Calculated properties

## orthorhombic Ni3Cu (space group #65)
PBE results
DOS near EF (about ±0.2 eV): 1.278 states/eV per atom
mean Fermi velocity ⟨vF⟩: 2.734 10⁵ m/s
spin polarization around the Fermi energy: -66.74 %
largest local magnetic moment (spin contribution): 0.613 μ_B
E − E(R-3m): 63.01 meV per atom

## K3Br2I (space group I4/mmm)
HSE06@PBE results
calculated minimum direct energy gap: 5.012 eV

## rhombohedral SiGe2C (space group #160)
MACE-MPA-0 (machine-learned potential) results
V/N: 16.0 Å^3/atom

## HfTi2O6 (space group C2)
WC results
remark: doubtful: it includes the strain energy of another functional's geometry
formation energy per atom: -3.04 eV/atom

## trigonal ordered Ta0.375Nb0.625N (space group #156), uniaxial strain ε = +1% along [0001]
PBE results
DOS near EF (about ±0.4 eV): 0.097 states/eV per atom

## tetragonal K2Na2OCl2 (space group #139)
SevenNet-l3i5 (machine-learned potential) results
minimum optical phonon frequency ω_min at the Γ point (imaginary modes negative): -45.42 cm^-1

## spinel GeFe2O4, under biaxial strain of +0.75% in the (111) plane
PET-OMat-S (machine-learned potential) results
E(ε) − E(0): 0.959 meV per atom
⟨σ∥⟩ (tension positive): 1.815 GPa

## hexagonal Sc2YAlO6 (space group #187), P = 16 GPa
LDA results
electron effective mass m*: 0.57 m_e